1. Cs3RbTlBr5 (P1, no. 1): PBEsol static εr 8
2. Li2O (P42/mnm, no. 136), biaxially strained by -1.2% in the (110) plane: PBEsol static εr 7 [observed: unstrained Li2O (Fm-3m): static permittivity = 6 (at 7-15 GHz, before irradiation, microwave cavity perturbation)]
3. HfGe3O8 (Pm, no. 6): r2SCAN static εr 10
4. Cs2SeI4 (I4/mmm, no. 139), biaxially strained by +2.4% in the (001) plane, cell otherwise fixed: r2SCAN static εr 7
5. MgCu2SiS4 (I-42m, no. 121), biaxially strained by +0.75% in the (001) plane: r2SCAN+D3(BJ) static εr 8
6. SrCaAl2Si2O8F2 (C2, no. 5), biaxially strained by -2.25% in the (010) plane: r2SCAN static εr 9
7. KRbH2F4 (I422, no. 97): r2SCAN+D3(BJ)-ATM static εr 6
8. Be2CdZnTe2Se2 (Pmm2, no. 25): r2SCAN static εr 10
9. alpha-PbO2-type GeO2 (Pbcn, no. 60), applied [010]–[100] shear of +4.5%: PBEsol static εr 15 [observed: unstrained GeO2 (phase not stated): static permittivity = 7.44 (in the basal plane, 298 K, infrared)]
10. AlPO4 (P2/c, no. 13): r2SCAN static εr 11 [observed: AlPO4 (phase not stated): static permittivity = 3 (microwave dielectric ceramic)]
11. Li2TiN2 (P-3m1, no. 164), ε = +2.4% along [1-100], all other strain components zero: LDA+U static εr 55
12. Al4TeS3 (Cm, no. 8): r2SCAN+D3(BJ)-ATM static εr 7
13. Al2Ga3Sb2As3 (Cm, no. 8): PBEsol (remark: doubtful) static εr 15
14. MgCd2Be2Te5 (I-4m2, no. 119), applied [001]–[110] shear of +2.25%: r2SCAN static εr 9
15. ZrTi2Pt3Si3 (P3m1, no. 156), biaxially strained by -1% in the (0001) plane: r2SCAN static εr 21
16. K4Pt2Se3S (C2, no. 5): PBEsol static εr 10
17. Ru3As10P2 (P-1, no. 2): PBEsol (remark: doubtful) static εr 29
18. Rb3LuBr4Cl2 (P-1): PBEsol static εr 7
19. Cs2Pd3Se4 (Fmmm): r2SCAN static εr 9 [observed: Cs2Pd3Se4 (monoclinic, Cs2Pd3S4 type, C2/m): static permittivity = 8 (approximate value)]
20. Cd2Zn3S2Se3 (Imm2, no. 44), -1.5% [010] uniaxial strain: PBEsol (remark: doubtful) static εr 10
21. Na2HgSnSe3S (P1): PBEsol (remark: doubtful) static εr 11
22. ScHfNO2 (I212121, no. 24): PBEsol static εr 52
23. Ba3Mg3Sb2AsH3 (R3, no. 146): r2SCAN static εr 14
24. SrCdOTe (P63mc, no. 186): PBEsol (remark: doubtful) static εr 13
25. AgAlSiS4 (I-4, no. 82), biaxially strained by +1% in the (001) plane, cell otherwise fixed: PBEsol static εr 8
26. LiYSTe (P3m1, no. 156): PBEsol static εr 12
27. Na2MgHgF6 (R3, no. 146), +1% [1-100] uniaxial strain: r2SCAN static εr 6
28. Cs2NaP (P63/mmc, no. 194): PBEsol (remark: doubtful) static εr 12
29. zinc-blende AlP (F-43m), +3.6% uniaxial strain along [111]: r2SCAN static εr 10 [observed: unstrained AlP (zincblende, F-43m): static permittivity = 9.8]
30. scheelite-type ScVO4 (I41/a, no. 88), biaxially strained by -1.5% in the (001) plane: PBEsol static εr 22
31. B8 MgTe, applied [1-100]–[11-20] shear of +4.5%: r2SCAN static εr 19 [observed: unstrained MgTe (β, wurtzite, P63mc): static permittivity = 6.1]
32. Ba2Cd2O2SeTe (P3m1), on the lattice of Ba2Zn2O2SeTe: PBEsol (remark: doubtful) static εr 11